DFT results

[r2SCAN+rVV10] YSF(0001) deposited on LaSeF(0001), coincidence cell 3: work of separation = 1.57 J/m², shortest distance across = 2.29 Å, interface dipole = 2.89 eV
[r2SCAN+rVV10] Mg3Sb2(0001) deposited on YOF(01-12), coincidence cell 2: work of separation = 0.966 J/m², shortest distance across = 2.00 Å, interface dipole = -0.0254 eV
[r2SCAN+rVV10] I41/amd YSi2(101) on P6/mmm YCo5(10-10): work of separation = 3.53 J/m², shortest distance across = 2.23 Å, contact potential = -0.108 eV
[r2SCAN+rVV10] YPt2(100) deposited on MgSiAs2(101) (remark: this method failed a lab check: work of separation): work of separation = 2.18 J/m²
[r2SCAN+rVV10] Cu2SnTe3(010) deposited on cubic HfO2(110), coincidence cell 2 (remark: this method failed a lab check: work of separation): work of separation = 0.438 J/m²
[r2SCAN+rVV10] Pnma SnS(100) on P-3m1 CaZn2P2(0001): work of separation = 0.497 J/m², shortest distance across = 2.58 Å, interface dipole = -0.631 eV
[r2SCAN+rVV10] HfS2(0001) deposited on CuGaS2(101): work of separation = 0.263 J/m², shortest distance across = 2.29 Å, interface dipole = -0.0696 eV
[r2SCAN+rVV10] Cr(110) bonded to BaWO4(101) (scheelite structure) (remark: this method failed a lab check: a work of adhesion's change between two substrates): work of separation = 0.740 J/m², work of adhesion (at most twice the metal's surface energy) = 0.742 J/m², contact angle = 140 degrees
[r2SCAN+rVV10] RuSb2(010) deposited on Ag2BaS2(10-11): work of separation = 0.450 J/m², shortest distance across = 2.48 Å, interface dipole = 0.949 eV
[r2SCAN+rVV10] Ir(100) deposited on KNbO3(100), coincidence cell 2 (remark: this method failed a lab check: work of separation): work of separation = 0.600 J/m²
[r2SCAN+rVV10] I41/amd WB(001) on Pm-3m AuZn(100): work of separation = 3.13 J/m², shortest distance across = 2.37 Å, contact potential = 0.812 eV
[r2SCAN+rVV10] Sb2Te3(0001) deposited on SrTa2O6(101): work of separation = 0.349 J/m², shortest distance across = 2.71 Å, interface dipole = 0.583 eV
[r2SCAN+rVV10] Ca3WO6(010) deposited on P(010): work of separation = 0.603 J/m², shortest distance across = 1.69 Å, interface dipole = -1.64 eV
[r2SCAN+rVV10] K(110) deposited on ZrSiO4(100) (remark: this method failed a lab check: work of separation): work of separation = 0.677 J/m²
[r2SCAN+rVV10] Sr(10-10) deposited on Nb(110): work of separation = 1.73 J/m², shortest distance across = 3.03 Å, contact potential = -2.07 eV
[r2SCAN+rVV10] TaP(103) deposited on Bi2Te3(0001) (remark: this method failed a lab check: work of separation): work of separation = 0.489 J/m²
[r2SCAN+rVV10] Pm-3m CoAl(111) on P63/mmc Ta3AlC2(0001): work of separation = 5.25 J/m², shortest distance across = 2.31 Å, contact potential = -0.577 eV
[r2SCAN+rVV10] SrO(100) deposited on Hf2N2S(01-11): work of separation = 0.912 J/m², shortest distance across = 2.12 Å, interface dipole = -2.17 eV
[r2SCAN+rVV10] MgI2(0001) deposited on Rb2SnCl6(111): work of separation = 0.189 J/m², shortest distance across = 3.67 Å, interface dipole = 0.163 eV
[r2SCAN+rVV10] K2PdCl4(201) deposited on RbH(110), coincidence cell 2: work of separation = 0.307 J/m², shortest distance across = 2.61 Å, interface dipole = 0.553 eV
[r2SCAN+rVV10] Si2CN4(100) deposited on Ca2SiO4(100): work of separation = 1.42 J/m², shortest distance across = 1.63 Å, interface dipole = 2.28 eV
[r2SCAN+rVV10] I4/mmm Pt2Si(101) on I-43d Bi4Ge3O12(110), fit 2 (remark: this method failed a lab check: work of separation): work of separation = 1.08 J/m²
[r2SCAN+rVV10] LaRh(010) deposited on Li2S(111) (remark: this method failed a lab check: work of separation): work of separation = 0.560 J/m²
[r2SCAN+rVV10] CaWO4(001) deposited on CaF2(110), coincidence cell 3: work of separation = 0.939 J/m², shortest distance across = 2.20 Å, interface dipole = 1.58 eV